Task: estimate the HSE06 ΔSCF on r2SCAN+rVV10 geometries result for a C atom (in CH2O2; bonded to H and 2 O, and to C of the surface) of reacted HCOOH (turned into C2H5O2 (with CH3 from the slab, on Si)) on amorphous SiO2 with 2.1 OSiMe3 and 2.1 OH per nm² (coverage 0.69 per nm²) (remark: not checked against measurements; one small patch, and a learned potential made the glass; the surface is metastable, as it has a lower form; other products may be lower).
Answer: C 1s core-level shift relative to C bonded to H and 2 O in gas-phase HCOOH -3.19 eV

Task: estimate the r2SCAN ΔSCF on r2SCAN+rVV10 geometries result for a C atom (in C3H9Si; bonded to 3 H and Si; one of 3 alike) of the adsorbed product of the step N-H* + SiMe3(NMe2) → N-SiMe3* + HNMe2 on aminated monoclinic HfO2(001), with 3.8 bridging NH2 and 3.8 bridging OH per nm² (coverage 0.95 per nm²) (remark: not checked against measurements; the surface is metastable, as it has a lower form; the product may have lower forms).
Answer: ΔBE(C 1s) vs. C bonded to 3 H and 1 Si in Me3SiNMe2(g) -1.20 eV, initial-state shift ΔE_init(C 1s) relative to C bonded to 3 H and Si in a free Me3SiNMe2 molecule -0.24 eV and final-state (relaxation) part of the C 1s binding-energy shift vs C bound to 3 H and one Si in gaseous (dimethylamino)trimethylsilane -0.96 eV

Q: What does PBEsol ΔSCF on r2SCAN+rVV10 geometries give for a C atom (bonded to 3 H and Si; C-Si 1.86 Å; one of 4 alike) of intact adsorbed SiMe3(NHSiMe3) on O-precovered Ru(0001) (0.25 ML, hcp sites, 2×2) (coverage 0.99 per nm²) (remark: not checked against measurements; the hole is probably overscreened in this small cell)?
A: The core-level C 1s binding-energy shift (relative to C bonded to 3 H and Si in gaseous SiMe3(NHSiMe3), after adding the adsorbate-free surface's work function) is -0.16 eV.

Q: What does HSE06 ΔSCF on r2SCAN+rVV10 geometries give for a C atom (bonded to 2 H, O and C; C-O 1.44 Å, C-C 1.51 Å; one of 3 alike) of intact adsorbed Si(OEt)4 on bare Si(100), with buckled dimers (p(2×2)) (coverage 0.85 per nm²) (remark: not checked against measurements; at best metastable, as a reacted form is lower)?
A: The core-level C 1s binding-energy shift (relative to C bonded to 2 H, O and C in gaseous Si(OEt)4) is 0.13 eV.

Task: estimate the PBEsol ΔSCF on r2SCAN+rVV10 geometries result for a C atom (bonded to 3 H and C) of intact adsorbed acetic acid on 0.5 ML O(3-fold hollow)/Mo(110)-(2×1) (coverage 0.89 per nm²) (remark: not checked against measurements).
Answer: C 1s binding energy shift with respect to C bound to 3 H and another C in gaseous AcOH (adsorbate-free surface's work function added) -0.64 eV

Q: What does PBEsol ΔSCF on r2SCAN+rVV10 geometries give for a C atom (bonded to 2 H, O and C) of intact adsorbed EtOH on amorphous Al2O3 with 7.2 OH per nm² (coverage 0.90 per nm²) (remark: not checked against measurements; one small patch, and a learned potential made the glass; the surface is metastable, as it has a lower form)?
A: The core-level C 1s binding-energy shift (relative to C bonded to 2 H, O and C in gaseous EtOH) is 0.19 eV.